Computed values

Formula & Symmetry & System & Theory & Remark & Result & observed \\
\hline
Ba3TiO5 & P63mc & - & r²SCAN & - & net moment 0.00 μB/atom & - \\
TiN electrode on a HfO2/SiO2 bilayer (2.1 nm/0.7 nm) with the oxygen plane missing 3 of its atoms, the contact plane missing 4 and the second plane containing 2 carbon & - & - & VASP (PBE) & - & threshold voltage 0.130 V; log10 of the gate leakage -4.46 A/cm²; channel charge 8.41 10¹²/cm²; effective work function 4.34 eV & - \\
Hf1 Zr2 & Cm, No. 8 & (001) surface plane, another cut & r²SCAN & - & surface energy 1.90 J/m2 & - \\
Cd recoil in AlAs & - & - & PBEsol with the dimer method & - & barrier against return 0.279 eV & - \\
As1 Ti1 Zr1 & I4/mmm, No. 139 & (001) surface plane & RPBE & - & adsorption energy of H by RPBE -0.37 eV & - \\
GaN: GaN with 1 F, 1 Mg and 2 H added, and 1 Ga and 1 N removed, in charge state +1, structure 4ea67d & - & - & our DFT code (PBEsol) & - & energy from the start -1.87 eV & - \\
KHg2(SO3)Cl3 & Cmc21 & - & HSE06+D3 & - & computed band gap 4.06 eV & - \\
zinc hexafluorostannate & R-3, No. 148 & - & PET-OMat, on slabs that it relaxed and DFT didn't & - & mean surface energy of the equilibrium shape, from slabs that a learned potential alone relaxed 0.31 J/m²; share of the equilibrium shape on its main form of face, from slabs that a learned potential alone relaxed 100 %; flatness of the equilibrium shape, from slabs that a learned potential alone relaxed 1; elongation of the equilibrium shape, from slabs that a learned potential alone relaxed 1.11; sphericity of the equilibrium shape, from slabs that a learned potential alone relaxed 0.81 & - \\
Hf7 N12 Ti4 & R-3m, No. 166 & - & r²SCAN & - & computed least direct gap 0.13 eV & - \\
Al1 Pr1 Si1 & I41md, No. 109 & - & r²SCAN & - & density 4.92 g/cm³; energy above competing phases -66 meV/atom; states at Fermi level 0.06 per eV per atom & - \\
Cs1 Sb1 Se2 & P21/c, No. 14 & - & r²SCAN+rVV10 & - & computed band gap 1.54 eV & - \\
Co1 Ga2 Mg1 & Pnma, No. 62 & (101) surface plane, no spin & r²SCAN & - & work function 3.46 eV & - \\
GaAs grown in a hydrogen ambient (10^−1 bar, 600 °C, anion share 0.5) with Zn at a doping level of 10^18.5 cm⁻³ and given a post-growth anneal at 450 °C & - & - & VASP (PBEsol with hybrid band edges) & - & log10 of the holes per cm³ 18.50; log10 of the compensating charge per cm³ 13.62; supersaturation -0.334 eV & - \\
Br2 La1 O2 Y1 & P4mm, No. 99 & - & DD-r²SCANH with spin-orbit coupling & - & computed band gap 6.43 eV & - \\
barium metatantalate & P4/mmm, No. 123 & (001) surface plane & r²SCAN+rVV10 & - & surface energy 1.25 J/m2 & - \\
Pt1 Rh1 Sb2 & P-3m1, No. 164 & - & BEEF-vdW & - & net moment 0.00 μB/atom & - \\
Al1 Si1 Sr1 & P-6m2, No. 187 & (0001) surface plane & r²SCAN+rVV10 & - & surface energy 1.02 J/m2 & - \\
LaNiGe2 & Cmcm & (131) surface & PET-MAD & - & transition-state energy for splitting H2 by a learned potential, which relaxed the structures -0.28 eV; adsorption energy of whole H2 by a learned potential, which relaxed the structures -0.47 eV; energy of H2's fragments side by side by a learned potential, which relaxed the structures -0.55 eV & - \\
Ca1 Cl7 Cs3 Sn1 & I4mm, No. 107 & - & r²SCAN+rVV10 & - & volume 34.4 Å³/atom & - \\
Ce2 Os1 & I4/mmm, No. 139 & (101) surface plane & PBE & perhaps lowered by a distortion & surface energy 1.04 J/m2 & - \\
GaP at strain ε = +0.5% (Mg content 1.5×10¹³ cm⁻³) & - & - & effective-mass theory with HSE06 parameters and dopant level & - & binding energy 44.6 meV & - \\
potassium manganate(VII) & Pnma, No. 62 & - & r²SCAN+U & - & density 2.80 g/cm³; energy above competing phases 105 meV/atom & density = 2.703 g/cm³ (orthorhombic, 298 K) \\
ScAuSi & P-6m2 & (0001) surface, another cut & PBE & - & work function 2.54 eV & - \\
Co2TaSn & Fm-3m & - & PBEsol & - & net moment 0.00 μB/atom & - \\
In2 N1 Ti2 & P-3m1, No. 164 & (0001) surface plane & r²SCAN+rVV10 & - & surface energy 0.68 J/m2 & - \\
Cu4TiSe4 & P-43m & - & r²SCAN & - & density 5.80 g/cm³; energy above competing phases 6 meV/atom; cohesive energy 3.95 eV/atom & - \\
Ba defect in Ga24In12N36 (layer thickness 10 nm) & - & - & VASP (PBE+U) & - & level above the valence edge 0.9872 eV; barrier to electron capture 0.228 eV; log10 of the SRH lifetime -7.19 s; log10 of the internal quantum efficiency at 10 A/cm² 1.50 % & - \\
Ca3S2F2 & R-3m & - & PBEsol & - & energy of formation -2.94 eV/atom & - \\
Al1 Rb3 S3 & C2/m, No. 12 & - & r²SCAN & - & volume 31.6 Å³/atom & - \\
GeO2 grown in a hydrogen ambient (10^0 bar, 950 °C, anion share 1) with Ga at a doping level of 10^15.1 cm⁻³ and given a post-growth anneal at 950 °C & - & - & HSE (33% exact exchange) with charged-cell correction & hydrogen from H2 or its compound with the anion, whichever gives it the lower chemical potential & acceptor level 0.682 eV & - \\
F12 Pb2 Sr3 Tl2 & C2/m, No. 12 & element: F, temperature: 800, vacancies: 0 & PET-MAD corrected by r²SCAN, by classical dynamics & the mean slope of a curved Arrhenius plot & activation energy of F's diffusion in the perfect crystal, in dynamics under a potential corrected by DFT 0.60 eV & - \\
cesium metatitanate & Cmcm, No. 63 & - & r²SCAN+rVV10 & - & net moment 0.00 μB/atom & - \\